MgTiCu2 (space group P4/mmm); r²SCAN; ΔEf -0.08 eV atom⁻¹
Fr2PuTe3 (space group C2/m); r2SCAN+rVV10; ΔEf -1.20 eV atom⁻¹
MgAu14Sn (space group Amm2); r²SCAN; ΔEf -0.07 eV atom⁻¹
Ba2ScZrO6 (space group Fm-3m); r²SCAN; ΔEf -3.32 eV atom⁻¹
Cs3CaIn2Br9 (space group P-3m1); r2SCAN+rVV10; ΔEf -1.66 eV atom⁻¹
PtS2 (space group R-3m); r2SCAN+rVV10; ΔEf -0.44 eV atom⁻¹ [expt.: PtS2 (P-3m1): formation enthalpy -108.8 kJ/mol, or -0.3759 eV/atom]
CsPbBO3 (space group P213); r²SCAN; ΔEf -2.03 eV atom⁻¹
Ca6AgZn2 (space group Immm); r²SCAN; ΔEf -0.15 eV atom⁻¹
Sc2TaRu3 (space group Cmmm); r²SCAN; ΔEf -0.68 eV atom⁻¹
RbAgPu2Te4 (space group Cmcm); r2SCAN+rVV10; ΔEf -1.20 eV atom⁻¹
Sc2MgPd4Ga (space group P4/mmm); r²SCAN; ΔEf -0.85 eV atom⁻¹
Cr4USe8 (space group R-3m); r²SCAN; ΔEf -0.97 eV atom⁻¹
Y3Co3In (space group Cmcm); r²SCAN; ΔEf -0.20 eV atom⁻¹
CaB3O5(OH) (space group Pna21); r²SCAN; ΔEf -2.62 eV atom⁻¹
Rb5NaAs2 (space group P63/mmc); r2SCAN+rVV10; ΔEf -0.41 eV atom⁻¹
SrCa2Cu6 (space group P6/mmm); r²SCAN; ΔEf -0.05 eV atom⁻¹
V6WGe (space group Pm-3); r²SCAN; ΔEf -0.18 eV atom⁻¹
RhPdCuGa (space group F-43m); r²SCAN; ΔEf -0.48 eV atom⁻¹
K2SeBr6 (space group Fm-3m); r2SCAN+rVV10; ΔEf -1.01 eV atom⁻¹
LaPtCu2Ga2 (space group Cmmm); r²SCAN; ΔEf -0.57 eV atom⁻¹
Y2NiPtSi4 (space group Amm2); r²SCAN; ΔEf -0.95 eV atom⁻¹
Na3Pa2PuTe6 (space group C2/m); r2SCAN+rVV10; ΔEf -1.17 eV atom⁻¹
V6CrGa (space group Amm2); r²SCAN; ΔEf -0.08 eV atom⁻¹
Sc7Ir2Te2 (space group Imm2); r²SCAN; ΔEf -0.98 eV atom⁻¹
Ir3Te4S2 (space group C2/m); r²SCAN; ΔEf -0.37 eV atom⁻¹
Mg8Ni (space group I4/mmm); r²SCAN; ΔEf 0.02 eV atom⁻¹
SrCu2In (space group R-3m); r²SCAN; ΔEf -0.21 eV atom⁻¹
Pd6Au2Bi (space group C2/m); r²SCAN; ΔEf -0.13 eV atom⁻¹
CuAmCl6 (space group C2/m); r2SCAN+rVV10; ΔEf -1.46 eV atom⁻¹
La9Sn3C2 (space group P-3m1); r²SCAN; ΔEf -0.60 eV atom⁻¹
Ru2CrGe (space group P4/mmm); r²SCAN; ΔEf -0.20 eV atom⁻¹
Pd6InAl (space group P4/mmm); r²SCAN; ΔEf -0.54 eV atom⁻¹